According to DFT-r2SCAN, Hf2CdC (R-3m) (remark: doubtful) has a mean Fermi velocity of 4.539 10⁵ m/s. According to DFT-PBEsol, NiAs-type scandium monotelluride (uniaxial strain ∥ [1-100]: +1%) (remark: doubtful) has a mean Fermi velocity of 3.075 10⁵ m/s. According to TPSS, hexagonal GaPt (P6$_{3}$/mmc) (remark: doubtful) has a mean Fermi velocity of 10.34 10⁵ m/s. According to DFT-PBEsol, TiTaWAl (F-43m) (remark: doubtful) has a mean Fermi velocity of 2.035 10⁵ m/s. According to DFT-r2SCAN, D03 Mn3Ga (Fm-3m) (remark: not the ground state) has a mean Fermi velocity of 3.535 10⁵ m/s. At the MS0 level, TaNbZn2 (P4/mmm) (remark: doubtful) shows a mean Fermi velocity of 6.065 10⁵ m/s. At the DFT-PBEsol level, tetragonal Co$_{2}$AgTa (P4/mmm) (remark: doubtful) shows a mean Fermi velocity of 2.234 10⁵ m/s. At the vdW-DF-cx level, tetragonal InNbHf$_{2}$ (P4/mmm) (remark: doubtful) shows a mean Fermi velocity of 3.774 10⁵ m/s. According to r2SCAN+D3(BJ), orthorhombic AgAu (Pmmn) (remark: doubtful) has a mean Fermi velocity of 11.04 10⁵ m/s. According to HISS, monoclinic In$_{2}$AgSb (Cm) (remark: doubtful) has a mean Fermi velocity of 9.608 10⁵ m/s. At the WC level, orthorhombic Cu$_{3}$Rh (Pmm2) (remark: doubtful) shows a mean Fermi velocity of 3.577 10⁵ m/s. According to DFT-PBEsol, CdSnSe2 (P4/mmm) (remark: doubtful) has a mean Fermi velocity of 7.303 10⁵ m/s. At the DFT (LDA) level, tetragonal GaNi$_{2}$Ag (P4/mmm) (remark: doubtful) shows a mean Fermi velocity of 3.644 10⁵ m/s. According to LAK, tetragonal ZnNiPtTi (I-4m2) (uniaxial strain ∥ [100]: -2.25%) has a mean Fermi velocity of 2.018 10⁵ m/s. According to r2SCAN-L, cubic PbRu (Pm-3m) has a mean Fermi velocity of 5.231 10⁵ m/s. According to rMS-RPBEl, V2CuSi (P4/mmm) (remark: doubtful) has a mean Fermi velocity of 3.685 10⁵ m/s. According to WC, tetragonal CuAu$_{2}$Mo (P4mm) (remark: doubtful) has a mean Fermi velocity of 4.065 10⁵ m/s. At the DFT-r2SCAN level, tetragonal SnPd$_{2}$Ag (P4mm) (remark: doubtful) shows a mean Fermi velocity of 6.121 10⁵ m/s. According to DFT-PBEsol, tetragonal PdRuSc$_{2}$ (P4/mmm) (remark: doubtful) has a mean Fermi velocity of 4.955 10⁵ m/s. At the DFT (LDA) level, cubic GaRe$_{3}$ (Fm-3m) (remark: doubtful) shows a mean Fermi velocity of 3.560 10⁵ m/s. At the N12 level, hexagonal RuBaTe (P-6m2) (remark: doubtful) shows a mean Fermi velocity of 2.812 10⁵ m/s. According to DFT-r2SCAN, tetragonal BiPb$_{2}$Sr (P4/mmm) ((110) biaxial strain, ε$_{∥}$ = +1.6%, ε$_{⊥}$ = 0) has a mean Fermi velocity of 6.350 10⁵ m/s, an energy relative to the unstrained cell of 4.622 meV/atom and a mean in-plane stress, positive in tension of 1.383 GPa. At the MS-B86bl level, cubic Li$_{3}$Au (Pm-3m) (remark: doubtful) shows a mean Fermi velocity of 7.284 10⁵ m/s. According to rSCAN, cubic ordered Hf$_{0.5}$Ti$_{0.5}$Ru (Fm-3m) (remark: doubtful) has a mean Fermi velocity of 5.168 10⁵ m/s. According to WC, cubic IrPdHf$_{2}$ (Fm-3m) (keeping the Hf$_{2}$MnIr lattice) (remark: doubtful) has a mean Fermi velocity of 5.460 10⁵ m/s. At the DFT-HSE06 level, cubic ordered W$_{0.75}$Mo$_{0.25}$ (Fm-3m) shows a mean Fermi velocity of 5.612 10⁵ m/s. At the AM05 level, tetragonal Sn$_{2}$ScMg (P4/mmm) (remark: doubtful) shows a mean Fermi velocity of 6.166 10⁵ m/s. According to DFT-HSE06, tetragonal AgIrCu$_{2}$ (P4/mmm) (remark: doubtful) has a mean Fermi velocity of 6.034 10⁵ m/s. At the DFT-r2SCAN level, trigonal CuZnLaCa (P3m1) (remark: doubtful) shows a mean Fermi velocity of 2.526 10⁵ m/s and a Drude plasma energy (in the basal plane) of 1.847 eV. According to DFT-PBEsol, Cu2SbTe (P-6m2) (remark: doubtful) has a mean Fermi velocity of 8.195 10⁵ m/s. At the vdW-DF2 level, orthorhombic Ir$_{3}$Ru (Pmmm) (remark: doubtful) shows a mean Fermi velocity of 4.792 10⁵ m/s. According to HSEsol, tetragonal CdAgCa$_{2}$ (P4/mmm) (remark: doubtful) has a mean Fermi velocity of 6.836 10⁵ m/s.